{"compound": "BaSrAs", "space_group": "P2_1/m, no. 11", "method": "r²SCAN+rVV10", "plasma frequency [eV]": 1.60, "rms Fermi velocity [×10⁵ m/s]": 3.85, "resistivity times mean free path [×10⁻¹⁶ Ω m²]": 75.8, "lowest plasma frequency [eV]": 0.72, "highest plasma frequency [eV]": 2.40, "resistivity times mean free path along best axis [×10⁻¹⁶ Ω m²]": 35.7}